Cs2NaMnO4 (P21/m); r²SCAN+U; reaction energy for O$_2$ evolution 5.59 eV per molecule; mass loss as O$_2$ in the first decomposition step 3.9 %
LiNiO2 (P21/c); r²SCAN+U (remark: the crystal is unstable); reaction energy for O$_2$ evolution 2.06 eV per molecule
Ba$_2$CaBiO$_6$ (No. 225); r2SCAN meta-GGA (remark: the crystal is unstable); reaction energy for O$_2$ evolution -1.63 eV per molecule
Sr$_3$ZnRhO$_6$ (No. 167); r2SCAN meta-GGA; reaction energy for O$_2$ evolution 3.73 eV per molecule; mass loss as O$_2$ in the first decomposition step 3.0 %
Na$_2$BaFeO$_5$ (No. 129); r²SCAN+U (remark: the crystal is unstable); reaction energy for O$_2$ evolution -2.32 eV per molecule
K$_2$O$_2$ (No. 64); r2SCAN meta-GGA; reaction energy for O$_2$ evolution 2.44 eV per molecule; mass loss as O$_2$ in the first decomposition step 14.5 %
Rb$_2$CrO$_4$ (No. 12); r2SCAN meta-GGA (remark: the crystal is unstable); reaction energy for O$_2$ evolution 5.15 eV per molecule
KTlO2 (I-42d); r2SCAN meta-GGA (remark: the crystal is unstable); reaction energy for O$_2$ evolution 2.09 eV per molecule